## a-SiO2 surface, OH coverage 4.1 nm⁻², etch step (*O)2Si(OH)2 + HF(g) + NH3(g) → (*O)SiF(OH)2 + *OH + NH3(g) (HF breaking the Si-O back bond, with NH3 as the proton's relay), one Si at the site coordinated before the step to O at 1.60, 1.63, 1.64 and 1.64 Å, 1.45 nm² simulation cell
ωB97M-V//r2SCAN+rVV10 results
remark: r2SCAN+rVV10 missed its lab check on barriers; a higher saddle may lie on the way; one patch of a glass that a learned potential made; one site of one small amorphous model; the saddle covers only a later part of the step; the saddle covers only part of the step; the surface is metastable, as it has a lower form
reverse barrier height referenced to the adsorbed products: 0.15 eV

## Si(100)-(2×1), with one I on each dimer atom, etch step (*Si)2(*SiI)SiI → the surface without it + SiI2(g) (SiI2 leaving, with its neighbour's I), 1.18 nm² cell
HSE06-D3(BJ)//r2SCAN+rVV10 results
remark: r2SCAN+rVV10 missed its lab check on barriers; for the first to leave a perfect terrace; includes the strain of a crowded layer; the product is barely a minimum; the saddle may be that of another motion
reverse barrier height referenced to the adsorbed products: 0.00 eV